Compound	System	Functional	Remark	Result
amorphous oxide of Ga and Zn in the atomic ratio 5:1	O atom (bonded to 3 Ga; 2.76 Å from the defect) at an O vacancy with one H 2.8 Å away (charge -1; as H on metal; the missing O was bonded to 3 Ga; the metals nearest to the vacant site are Ga at 1.5 Å, Ga at 1.6 Å, Ga at 2.3 Å, Ga at 2.9 Å and Ga at 3.1 Å)	DFT (r2SCAN)	such values missed their lab check; a learned potential made the glass; metals trap two of the electrons	C_Q(¹⁷O) 6.12 MHz; quadrupolar asymmetry 0.53
amorphous InGaZnO4 quenched at 3 K/ps	O atom (bonded to 2 In and 1 Ga at 1.93 to 2.20 Å), defect-free, quenched sample 6	LAK on r²SCAN geometries	such values missed their lab check; a learned potential made the glass	C_Q(¹⁷O) 3.53 MHz
amorphous oxide of Ga and Zn in the atomic ratio 2:1	O atom (bonded to 2 Ga and 1 Zn; 3.03 Å from the defect) at an O vacancy with one H 2.3 Å away (charge -1; as H on metal; the missing O was bonded to 2 Ga and 1 Zn; the metals nearest to the vacant site are Zn at 1.2 Å, Ga at 1.7 Å, Ga at 2.5 Å, Ga at 3.0 Å and Ga at 3.1 Å)	HSE06 on r²SCAN geometries	such values missed their lab check; a learned potential made the glass; metals trap two of the electrons	C_Q(¹⁷O) 5.74 MHz
amorphous oxide of In and Zn in the atomic ratio 1:2	O atom (bonded to 4 Zn; to 1 In and 2 Zn without the defect; 2.80 Å from the defect) at interstitial H (charge -1; as a hydroxyl; nearest metals Zn at 2.2 Å, Zn at 2.4 Å, Zn at 2.5 Å, In at 2.7 Å and In at 2.7 Å)	HSE06 on r²SCAN geometries	such values missed their lab check; a learned potential made the glass; metals trap two of the electrons, and in HSE06 such forms are almost never as stable as charge +1; includes a lasting rearrangement of the glass	C_Q(¹⁷O) 2.62 MHz
amorphous oxide of In and Zn in the atomic ratio 1:3	O atom (bonded to 1 In and 3 Zn at 1.98 to 2.27 Å), defect-free, quenched sample 5	LAK on r²SCAN geometries	such values missed their lab check; a learned potential made the glass	C_Q(¹⁷O) -2.09 MHz
amorphous oxide of Ga and Zn in the atomic ratio 1:1	O atom (bonded to 2 Ga and 2 Zn at 1.85 to 2.21 Å), defect-free, quenched sample 7	r²SCAN with semicore states	such values missed their lab check; a learned potential made the glass	C_Q(¹⁷O) 3.78 MHz
amorphous oxide of Ga and Zn in the atomic ratio 1:2	O atom (bonded to 1 Ga and 3 Zn; 3.95 Å from the defect) at an O vacancy holding one H (charge +1; as H on metal; the missing O was bonded to 1 Ga and 3 Zn; nearest metals Zn at 1.8 Å, Zn at 1.9 Å, Zn at 2.8 Å, Ga at 3.0 Å and Zn at 3.2 Å)	LAK on r²SCAN geometries	such values missed their lab check; a learned potential made the glass; includes a lasting rearrangement of the glass	C_Q(¹⁷O) -2.72 MHz
amorphous In-Ga-Zn oxide (In:Ga:Zn = 3:2:1)	O atom (bonded to 2 In and 1 Ga; 3.12 Å from the defect) at an O vacancy holding one H (charge +1; as H on metal; the missing O was bonded to 2 In, 1 Ga and 1 Zn; nearest metals Ga at 1.9 Å, Zn at 2.1 Å, In at 2.3 Å, In at 2.7 Å and In at 3.2 Å)	HSE06 on r²SCAN geometries	such values missed their lab check; a learned potential made the glass	C_Q(¹⁷O) 4.58 MHz
amorphous oxide with a metal composition of In:Ga:Zn = 1:3:2	O atom (bonded to 1 In, 1 Ga and 2 Zn; 2.36 Å from the defect) at an O vacancy holding one H (charge -1; as H on metal; the missing O was bonded to 2 Ga and 1 Zn; nearest metals Ga at 1.6 Å, Zn at 1.7 Å, Ga at 1.9 Å, Ga at 2.9 Å and Zn at 3.4 Å)	LAK on r²SCAN geometries	such values missed their lab check; a learned potential made the glass; it may ionize in a larger cell; metals trap two of the electrons, and in HSE06 such forms are almost never as stable as charge +1	C_Q(¹⁷O) -2.70 MHz
amorphous oxide with a metal composition of In:Ga:Zn = 1:1:2	O atom (bonded to 1 In, 1 Ga and 2 Zn; to 1 In, 1 Ga and 1 Zn without the defect; 2.77 Å from the defect) at an O vacancy with one H 2.1 Å away (charge -1; as H on metal; the missing O was bonded to 2 Ga and 1 Zn; the metals nearest to the vacant site are Ga at 1.4 Å, Ga at 1.4 Å, Zn at 2.1 Å, In at 3.1 Å and Zn at 3.1 Å)	LAK on r²SCAN geometries	such values missed their lab check; a learned potential made the glass; metals trap two of the electrons, and in HSE06 such forms are almost never as stable as charge +1	C_Q(¹⁷O) 2.34 MHz
amorphous oxide with a metal composition of In:Ga:Zn = 5:1:6	O atom (bonded to 2 In and 1 Zn; 3.68 Å from the defect) at an O vacancy holding one H (charge +1; as H on metal; the missing O was bonded to 3 In and 1 Zn; nearest metals Zn at 2.0 Å, In at 2.3 Å, In at 2.4 Å, In at 2.8 Å and In at 2.8 Å)	LAK on r²SCAN geometries	such values missed their lab check; a learned potential made the glass	C_Q(¹⁷O) 5.11 MHz
amorphous oxide with a metal composition of In:Ga:Zn = 3:1:1	O atom (bonded to 4 In at 2.12 to 2.36 Å), defect-free, quenched sample 5	r²SCAN with semicore states	such values missed their lab check; a learned potential made the glass	C_Q(¹⁷O) 3.27 MHz
amorphous In-Ga-Zn oxide (In:Ga:Zn = 2:1:3)	O atom (bonded to 1 In and 3 Zn; to 1 In and 2 Zn without the defect; 2.76 Å from the defect) at interstitial H (charge -1; as H on metal; nearest metals Zn at 1.6 Å, In at 1.9 Å, In at 3.1 Å, In at 3.3 Å and Zn at 3.5 Å)	HSE06 on r²SCAN geometries	such values missed their lab check; a learned potential made the glass; usually not the lowest form at this charge	C_Q(¹⁷O) -3.36 MHz
amorphous oxide with a metal composition of In:Ga:Zn = 5:1:3	O atom (bonded to 2 In and 2 Zn at 1.97 to 2.09 Å), defect-free, quenched sample 5	r²SCAN with semicore states	such values missed their lab check; a learned potential made the glass; the sign means little, as η is near 1	C_Q(¹⁷O) 2.38 MHz
amorphous oxide with a metal composition of In:Ga:Zn = 10:1:1	O atom (bonded to 2 Ga and 1 Zn at 1.86 to 1.97 Å), defect-free, quenched sample 6	r²SCAN with semicore states	such values missed their lab check; a learned potential made the glass	C_Q(¹⁷O) 4.59 MHz
amorphous oxide with a metal composition of In:Ga:Zn = 1:4:1	O atom (neighbours Ga at 1.85 Å (which has 4 O), Ga at 1.88 Å (4 O), Ga at 1.89 Å (5 O); 3.83 Å from the defect) at an O vacancy (charge +2; the missing O was bonded to 1 In and 2 Ga; nearest metals Ga at 2.1 Å, In at 2.1 Å, Ga at 2.6 Å, Ga at 3.0 Å and In at 3.5 Å)	LAK on r²SCAN geometries	such values missed their lab check; a learned potential made the glass	C_Q(¹⁷O) 5.84 MHz; quadrupolar asymmetry 0.10